First-principles data

Formula & Space group & System & Functional & Remark & Result \\
\hline
fluorite-type cobalt disilicide & Fm-3m & +4.5% shear strain between [110] and [001] & DFT (PBEsol) & without LO-TO splitting & highest phonon wavenumber at q = 0 (without LO–TO splitting) 356 cm⁻¹ \\
B$_3$AlNSb$_3$ & R3m & - & hybrid DFT (HSE06) & - & calculated bandgap 0.00 eV \\
Ag$_2$GeS$_2$Te & Cmc2$_1$ & - & DFT (PBEsol) & - & average volume per atom 24.3 Å³/atom \\
Y4SeS3Cl4 & Fmm2 & - & rVV10 & - & heat of formation -2.34 eV atom⁻¹ \\
HfSn$_3$S$_5$Se$_3$ & R3m & - & mBJ & - & electron effective mass 0.47 m_0 \\
PdIrGe & P4/nmm & - & DFT (LDA) & - & heat of formation -0.24 eV atom⁻¹ \\
CsAlF4 & P4/mmm & - & hybrid DFT (HSE06) & - & calculated minimum direct energy gap 9.825 eV \\
VAl$_2$W$_3$ & P4/mmm & - & MACE-MPA-0 (machine-learned potential) & - & bulk modulus B 224 GPa \\
LuZr$_3$ & P4/mmm & - & hybrid DFT (HSE06) & - & DOS within ~0.2 eV of E$_F$ 0.919 states/eV per atom; ⟨v$_F$⟩ 3.243 10⁵ m/s \\
LaTiN$_2$ & P4/mmm & - & HSEsol+SOC & - & DOS within ~0.2 eV of E$_F$ 0.207 states/eV per atom; ⟨v$_F$⟩ 4.916 10⁵ m/s \\
TaNiGa & I4mm & - & DFT (r2SCAN) & - & lowest zone-center optical phonon frequency (negative if imaginary) 140.7 cm⁻¹; phonon-limited basal-plane resistivity at 300 K 17.21 μΩ cm; ρ$_{ph}$(300 K) along c 13.13 μΩ cm; λ$_{ep}$ 0.350; mean free path of electrons at 300 K 8.686 nm \\
Mn$_2$RuSi & F-43m & - & hybrid DFT (HSE06) & - & average volume per atom 13.6 Å³/atom \\
Lu$_5$In & P4/mmm & - & HISS & - & average volume per atom 29.2 Å³/atom \\
HgZn$_3$SeS$_3$ & Pmm2 & - & DFT (PBEsol) & - & average volume per atom 21.4 Å³/atom \\
MgTi$_5$ & P-6m2 & at 15 GPa & DFT (PBEsol) & - & DOS within ~0.2 eV of E$_F$ 0.943 states/eV per atom \\
RuNi$_2$Zn$_3$ & P4/mmm & - & DFT (PBEsol) & without LO-TO splitting & highest phonon wavenumber at q = 0 (without LO–TO splitting) 251 cm⁻¹ \\